Simulation summary

Li2MgSe2 [P3m1, no. 156]
functional: r²SCAN
electronic part of the relative permittivity at the r²SCAN level: 4.50

I2Sn2Te [R-3m, no. 166]
functional: r2SCAN+rVV10
ΔH_f: -0.41 eV per atom

C2ScZr [R-3m, no. 166], spin-orbit: if heavy
functional: anisotropic Eliashberg theory in r2SCAN
anisotropic Migdal–Eliashberg critical temperature T_c (r²SCAN, SOC-corrected where applicable): 2.9 K

BeHg2Te3 [Imm2, no. 44]
functional: r²SCAN
average volume per atom: 30.5 Å3/atom

As2GeHf3Ru3 [P-62m, no. 189]
functional: r²SCAN
ΔH_f: -0.86 eV per atom

AlAs2LiZn [P-4m2, no. 115]
functional: HSEsol
remark: without LO-TO splitting
ω_max(Γ): 405 cm⁻¹

tetragonal platinous sulfide, temperature: 300
functional: HSE06
lattice contribution to the thermal conductivity at 300 K, maximum over all directions (Boltzmann transport, HSE06): 97.29 W/mK
average isotopically pure lattice thermal conductivity at 300 K (BTE, HSE06): 100.90 W/mK
fractional four-phonon scattering rate Γ_4/Γ_tot of heat-carrying phonons at 300 K from the HSE06 Boltzmann transport equation (BTE): 8.6 %
MFP below which phonons contribute 50% of κ_lat at 300 K (HSE06, BTE): 228.6 nm
a-axis lattice thermal conductivity at 300 K (BTE, HSE06): 97.29 W/mK
lattice thermal conductivity along the b axis at 300 K from the Boltzmann transport equation with HSE06: 97.29 W/mK

Ru2SiZr [Fm-3m, no. 225]
functional: HSE06
calculated band gap: 0.93 eV

thorium dodecaboride (ThB12) [Fm-3m, no. 225]
functional: r²SCAN
magnetic moment: 0.00 Bohr magnetons per atom

TiSnO4 [Pnc2]
functional: r²SCAN
calculated smallest direct band-gap energy E_g,dir: 3.54 eV

Cs2CuSbSe4 [Fddd, no. 70]
functional: HSE06
calculated band gap: 1.65 eV

GeClF [Pnma], (101) surface
functional: r²SCAN
ionization potential (IP): 6.91 eV

Sn3As3P [I213], temperature: 900, bands: hse06, carriers: holes, doping: 19
functional: strained cells' levels (r2SCAN, without spin-orbit coupling)
deformation potential constant for holes: 1.2 eV

HgPt2S2Se2 [P2/m, no. 10], carriers: electrons
functional: HSE06 with spin-orbit coupling where it matters, over all directions
conduction-band effective mass: 0.57 mₑ

hafnium(III) nitride (HfN) [P63/mmc, no. 194], wavelength: 1000, thickness: 10
functional: r²SCAN
a*: 0.00
CIE b*: 8
CIELAB chroma: 8
solar absorptance of a flat surface: 41 %
T_vis (daylight, 10 nm thick film): 23 %
width of the energy window where the principal components of Re ε differ in sign: 0.00 eV

LaS2Te4Y [Amm2, no. 38]
functional: r2SCAN+rVV10
shear modulus: 27 GPa
tensile modulus: 68 GPa

AlCd2CuTe4 [I-42m, no. 121]
functional: r2SCAN+rVV10
magnetic moment: 0.00 Bohr magnetons per atom

CsF8OP [P-1, no. 2]
functional: r2SCAN+rVV10
ρ: 3.36 g/cm³
energy relative to competing phases: 32 meV per atom
cohesive energy: 3.54 eV per atom

LiNi2O4 [I41/amd]
functional: r2SCAN+U
remark: the magnetic order is undecided
magnetic moment: 0.14 Bohr magnetons per atom

PaRu3B [Pm-3m]
functional: r²SCAN
calculated band gap: 0.00 eV

B48Nd7Th [Pm-3m, no. 221]
functional: r²SCAN
resistivity × mean free path (ρλ): 17.9 10⁻¹⁶ Ω m²
minimum ρλ over the transport axes: 17.9 10⁻¹⁶ Ω m²
ρ × λ (worst-case axis): 17.9 10⁻¹⁶ Ω m²
signed spin polarisation of the current (majority +, minority −): 0.00 %

AuBe10Cu4Ga5S20 [I-4, no. 82], temperature: 300
functional: Boltzmann equation in r2SCAN
r2SCAN average phonon linewidth-to-frequency ratio at 300 K: 1.4 %

K2SiS4 [P-1], temperature: 300
functional: Boltzmann equation in r2SCAN
r2SCAN direction-averaged lattice thermal conductivity κ_L at 300 K: 0.49 W/mK
lowest directional κ_L at 300 K (r2SCAN, phonon BTE): 0.39 W/mK
anisotropy factor κ_lat(max)/κ_lat(min) at T = 300 K from the BTE with the r2SCAN meta-GGA: 1.52
average relative linewidth ⟨Γ/ω⟩ at 300 K from the r2SCAN phonon Boltzmann equation: 7.03 %
off-diagonal share of the lattice thermal conductivity at 300 K from r2SCAN Boltzmann transport: 34.35 %

RbKBi2O6 [Fm-3m]
functional: r²SCAN
signed spin polarisation of the current (majority +, minority −): 0.00 %
lowest intraband plasma frequency over all polarization directions: 2.45 eV
highest Drude plasma frequency along any direction: 2.45 eV
resistivity × mean free path (ρλ): 33.3 10⁻¹⁶ Ω m²
minimum ρλ over the transport axes: 33.3 10⁻¹⁶ Ω m²
ρ × λ (worst-case axis): 33.3 10⁻¹⁶ Ω m²